According to HISS, F interstitial in 2:1:3 (In:Ga:Zn) amorphous In-Ga-Zn oxide (E_F at the CBM, referenced to ½F2) (remark: a learned potential made the glass; not checked against measurements) has a standard deviation over sites of the formation energy (charge -1) of 0.24 eV.